Simulation summary

At the PBEsol level, In₇P₅As₂ in R3m, No. 160 shows a C44 of 26.56 GPa, a ν_VRH of 0.293, an estimated Vickers hardness (empirical correlation) of 4.569 GPa, an aggregate compressional wave velocity V_P of 4.536 km/s, a polycrystalline transverse sound velocity of 2.454 km/s and a Debye temperature derived from elastic moduli of 274.6 K.

According to SevenNet-l3i5 (machine-learned potential), MgLa₂InN in P4/mmm, No. 123 has a C44 of 36.79 GPa, a ν_VRH of 0.326, an aggregate compressional wave velocity V_P of 4.267 km/s, a polycrystalline transverse sound velocity of 2.167 km/s and a Debye temperature derived from elastic moduli of 250.3 K.

According to MACE-MPA-0 (machine-learned potential), NbPdGe in P6̄2m, No. 189 has a C44 of 105.9 GPa, a ν_VRH of 0.340, an aggregate compressional wave velocity V_P of 5.336 km/s, a polycrystalline transverse sound velocity of 2.629 km/s and a Debye temperature derived from elastic moduli of 349.0 K.

At the PBEsol level, Hg8Se3Te5 in P3m1 shows a C44 of 11.31 GPa, a ν_VRH of 0.364, an aggregate compressional wave velocity V_P of 2.792 km/s, a polycrystalline transverse sound velocity of 1.291 km/s and a Debye temperature derived from elastic moduli of 135.9 K.

According to SevenNet-l3i5 (machine-learned potential), Rb2TeCl6 in I4/m has a C44 of 1.73 GPa, a highest Gamma-point phonon wavenumber of the calculated cell of 270.7 cm⁻¹, a ν_VRH of 0.363, an aggregate compressional wave velocity V_P of 2.023 km/s, a polycrystalline transverse sound velocity of 0.939 km/s and a Debye temperature derived from elastic moduli of 98.16 K.

According to PET-OMAD-S (machine-learned potential), NaGaSnO4 in I-4 has a C44 of 18.56 GPa, a ν_VRH of 0.319, an aggregate compressional wave velocity V_P of 3.835 km/s, a polycrystalline transverse sound velocity of 1.978 km/s and a Debye temperature derived from elastic moduli of 261.8 K.

At the PET-OMat-S (machine-learned potential) level, Ca₂LaS₃ in P3̄m1, No. 164 shows a C44 of 49.62 GPa, a ν_VRH of 0.238, an aggregate compressional wave velocity V_P of 5.615 km/s, a polycrystalline transverse sound velocity of 3.294 km/s and a Debye temperature derived from elastic moduli of 376.9 K.

According to MACE-MPA-0 (machine-learned potential), W₄Ag in I4/mmm, No. 139 has a C44 of 85.72 GPa, a ν_VRH of 0.340, an aggregate compressional wave velocity V_P of 4.378 km/s, a polycrystalline transverse sound velocity of 2.157 km/s and a Debye temperature derived from elastic moduli of 284.0 K.